Simulation summary

| Compound | Space group | Theory | Result |
|---|---|---|---|
| Ga2Ti7O6 | C2/m | r²SCAN | electrons per atom (filled shells, Ga 4s) 1.2; band centre from the Fermi level (filled shells, Ga 4s) -7.21 eV; electrons per atom (filled shells, Ga 4p) 2.5; band centre from the Fermi level (filled shells, Ga 4p) -3.00 eV; electrons per atom (filled shells, Ti 3d) 2.6; band centre from the Fermi level (filled shells, Ti 3d) -2.94 eV |
| AgP10 | P-1 | r2SCAN+rVV10 | electrons per atom (filled shells, Ag 4d) 9.8; band centre from the valence band top (filled shells, Ag 4d) -4.60 eV; electrons per atom (filled shells, P 3p) 3.4; band centre from the valence band top (filled shells, P 3p) -4.39 eV |
| Rb2PdBr4Cl2 | I4/mmm | r2SCAN+rVV10 | electrons per atom (filled shells, Cl 3p) 5.5; band centre from the valence band top (filled shells, Cl 3p) -2.11 eV |
| Cr(PO4)F | P-1 | r2SCAN+U | electrons per atom (filled shells, Cr 3d) 3.8; band centre from the valence band top (filled shells, Cr 3d) -3.36 eV; electrons per atom (filled shells, P 3p) 1.0; band centre from the valence band top (filled shells, P 3p) -5.48 eV; electrons per atom (filled shells, O 2p) 4.9; band centre from the valence band top (filled shells, O 2p) -3.24 eV |
| Ca2ZnAl2 | Immm | r²SCAN | electrons per atom (filled shells, Zn 3d) 9.9; band centre from the Fermi level (filled shells, Zn 3d) -7.52 eV; electrons per atom (filled shells, Al 3p) 3.1; band centre from the Fermi level (filled shells, Al 3p) -2.36 eV |
| Lu2CuPo2O6(SO4)2 | P-1 | r2SCAN+U | electrons per atom (filled shells, Lu 5d) 1.2; band centre from the valence band top (filled shells, Lu 5d) -3.72 eV; electrons per atom (filled shells, Lu 4f) 14; band centre from the valence band top (filled shells, Lu 4f) -2.13 eV; electrons per atom (filled shells, Cu 3d) 9.2; band centre from the valence band top (filled shells, Cu 3d) -3.15 eV |
| K2Cu3InF12 | C2/m | r²SCAN | electrons per atom (filled shells, K 3p) 6.0; band centre from the Fermi level (filled shells, K 3p) -12.21 eV; electrons per atom (filled shells, Cu 3d) 8.9; band centre from the Fermi level (filled shells, Cu 3d) -3.35 eV; electrons per atom (filled shells, In 5s) 0.4; band centre from the Fermi level (filled shells, In 5s) -6.54 eV |
| Ba3Pd2Au3 | Cmcm | r²SCAN | electrons per atom (filled shells, Ba 5p) 6.0; band centre from the Fermi level (filled shells, Ba 5p) -13.83 eV; electrons per atom (filled shells, Pd 4d) 9.7; band centre from the Fermi level (filled shells, Pd 4d) -2.29 eV; electrons per atom (filled shells, Au 5d) 9.8; band centre from the Fermi level (filled shells, Au 5d) -4.40 eV |